Computed values

4H-silicon carbide, point defect Ag(Si), 4H polytype, charge +1, spin 1, on the hexagonal site of Si, about C1 symmetry, nucleus: C with 3 Si at 1.85 to 1.89 Å and 1 Ag at 2.12 Å, 3.51 Å from the atom with the most spin / hybrid DFT (HSE06) / isotropic ¹³C hyperfine coupling a: 14.1 MHz / axial ¹³C hyperfine coupling b (A∥ = a + 2b): 13.7 MHz / net spin on the atom (in its Voronoi cell): 0.297 electrons / net s spin on the atom (in its PAW sphere): 0.009 electrons / net p spin on the atom (in its PAW sphere): 0.159 electrons
diamond (carbon), point defect Os(C), charge -1, spin 1/2, about C3v symmetry, nucleus: C with 3 C at 1.49 to 1.52 Å and 1 Os at 1.85 Å, 1.85 Å from the atom with the most spin, mean of 3 alike / DD-PBE0 on HSE06 geometries / isotropic ¹³C hyperfine coupling a: -2.47 MHz / axial ¹³C hyperfine coupling b (A∥ = a + 2b): 2.28 MHz / net spin on the atom (in its Voronoi cell): 0.032 electrons